First-principles data

GaCdAgTe₃ (Cm, no. 8), (010) surface, 6.7 Å thick film by r²SCAN -> surface energy σ 0.26 J/m²
TiIn3 (I4/mmm), (100) surface, 6.2 Å film by PBEsol (remark: doubtful) -> electronic density of states near the Fermi level (within about 0.2 eV) 1.068 states/eV per atom
Pt₃TaS₄Se₄ (P3m1, no. 156), Te at the S position (site 4 of 4), 1-in-12 replacement by r2SCAN+D3(BJ) -> cell length a 3.599 Å, unit-cell edge length c 22.18 Å, ⟨dNN⟩ (dopant site, 3-fold coordination) 2.832 Å, atomic volume change ΔΩ/Ω0 1.524 %
W₂Ti (Fd3̄m, no. 227), neutral vacant W site, periodic cell with 24 atoms by PBEsol -> electronic density of states near the Fermi level (within about 0.4 eV) 0.783 states/eV per atom